First-principles data

When tetragonal ZrSiSe (P4/nmm, #129) is calculated with r2SCAN, the formation energy is -1.20 eV/atom.

We ran r2SCAN on Y7V8O24 (P1) and found that its formation energy is -3.24 eV/atom.

When hexagonal TiNb<sub>6</sub>Se<sub>13</sub> (P6<sub>3</sub>/m, #176) is calculated with r2SCAN+rVV10, the formation energy is -1.06 eV/atom.

We ran r2SCAN on rhombohedral Ba<sub>7</sub>CaAl<sub>12</sub>GeO<sub>24</sub> (R3m, #160) and found that its formation energy is -3.14 eV/atom.

We ran HSE06 on triclinic Zn<sub>2</sub>P<sub>2</sub>S<sub>6</sub> (P-1, #2) and found that its formation energy is -0.52 eV/atom.

We ran r2SCAN on monoclinic Ta<sub>8</sub>MoN<sub>15</sub> (C2/m, #12) and found that its formation energy is -1.15 eV/atom.

We ran r2SCAN+rVV10 on tetragonal Tl<sub>3</sub>ScIn<sub>2</sub>Se<sub>6</sub> (I4/mcm, #140) and found that its formation energy is -0.87 eV/atom.

We ran HSE06 on UB4O8 (C2/c) and found that its formation energy is -2.79 eV/atom.

When LaIr2Si2 (I4/mmm) is calculated with PBEsol, the formation energy is -1.07 eV/atom.

We ran r2SCAN on tetragonal LiZnGa<sub>3</sub>As<sub>4</sub> (P-42m, #111) and found that its formation energy is -0.46 eV/atom.

When tetragonal Ru<sub>2</sub>TiAl (P4/mmm, #123) is calculated with r2SCAN, the formation energy is -0.82 eV/atom.

When orthorhombic HfMoSi (Pnma, #62) is calculated with r2SCAN, the formation energy is -0.74 eV/atom.

We ran r2SCAN on trigonal Cu<sub>2</sub>MgTe<sub>2</sub> (P-3m1, #164) and found that its formation energy is -0.36 eV/atom.

When trigonal Ti<sub>6</sub>TaV<sub>7</sub>S<sub>26</sub> (P-3, #147) is calculated with r2SCAN, the formation energy is -1.28 eV/atom.

We ran r2SCAN+rVV10 on orthorhombic La<sub>2</sub>Rh<sub>4</sub>Pb<sub>3</sub> (Cmce, #64) and found that its formation energy is -0.58 eV/atom.

When monoclinic CdBe<sub>4</sub>Te<sub>5</sub> (C2, #5) is calculated with r2SCAN+rVV10, the formation energy is -0.45 eV/atom.